- BeZnTe2 [P3m1], (11-20) surface, 6.2 Å film: HSE12s (remark: doubtful: it includes the strain energy of another functional's geometry) surface energy 0.29 J/m²
- orthorhombic WRh2 [Fmmm]: r²SCAN V/N 14.4 Å³/atom
- WMo4Rh5 [P4/mmm], Pd substituting for Rh (site 3 of 3), 5% Pd: r²SCAN a 2.729 Å, c 19.54 Å, mean dopant-site bond length (CN = 12) 2.764 Å, per-atom volume change ΔV/V_0 0.179 %
- cubic SiC2N4 [Pn-3m], cobalt dopant on a carbon site, 1/16 substitution: GGA-PBEsol calculated largest E_g near the Fermi energy 2.387 eV, calculated energy separation between the highest filled and lowest empty states 0.024 eV
- hexagonal Ca3AsP2 [P-62m], neutral calcium-on-arsenic antisite, calculated in a cell of 36 atoms: r2SCAN+rVV10 (remark: doubtful) total magnetic moment per cell 0.000 Bohr magnetons, max. atomic spin moment m_s 0.000 Bohr magnetons
- monoclinic Nb3Ni5Sb5 [C2], manganese dopant on a niobium site (site 1 of 2), 1/6 substitution: r²SCAN a 13.05 Å, lattice parameter b 5.928 Å, c 9.222 Å, mean dopant-site bond length (CN = 4) 2.504 Å, per-atom volume change ΔV/V_0 -0.311 %
- hexagonal Ti4InBiN2 [P-6m2]: r2SCAN+rVV10 mean density of states in a window of roughly ±0.4 eV centred on E_F 0.604 states/eV per atom
- monoclinic Rb2NaMnO4(0 1 0) surface [P21/m], 14.9 Å thick: HSEsol calculated bandgap energy 3.15 eV